Ga3 K2 Se4 (#187) / r2SCAN+rVV10 / density 4.08 g/cm³ / energy above competing phases 64 meV/atom / cohesive energy 3.36 eV/atom
Ta2O5 (P-1) / DFT (r2SCAN) / energy of formation -3.0 eV per atom [measured: Ta2O5 (phase not stated): formation enthalpy -486 kcal/mol (298 K)]
anglesite (PbSO4) / HSE06, of the electrons alone, at long wavelengths / birefringence 0.022 / refractive index 1.806 [measured: size of the birefringence 0.017 (anglesite, at 589 nm, gamma minus alpha), refractive index 1.85 (at 589 nm, single value for anisotropic crystal)]
Cs2O2 (Immm) / DFT (r2SCAN) / electronic permittivity by r2SCAN 2.97
Ba2 Np1 S6 (#119) / DFT (r2SCAN) (remark: the magnetic order is undecided) / net moment 0.3 μB per atom
As2 Bi1 Tl3 (#156) / DFT (r2SCAN) / net moment 0.0 μB per atom
Hg1 In2 S2 (#164) / r2SCAN+rVV10 / density 5.94 g/cm³ / cohesive energy 2.96 eV/atom
Ge1 Sb1 V1 (#129) / DFT (r2SCAN) / density 7.86 g/cm³ / energy above competing phases 60 meV/atom / cohesive energy 3.86 eV/atom / states at Fermi level 0.26 per eV per atom
O2 Sr1 (#139) / r2SCAN+rVV10 / net moment 0.0 μB per atom
ZrCuSiAs-type LaMnAsO / DFT (r2SCAN) / mean electron mass 3.92 electron masses
Co2 Si1 Ta2 (#71) / DFT-PBE / volume 14 Å³ per atom
Pt1 S2 Tl2 (#64) / r2SCAN+rVV10 / density 9.52 g/cm³ / cohesive energy 3.86 eV/atom / states at Fermi level 0.031 per eV per atom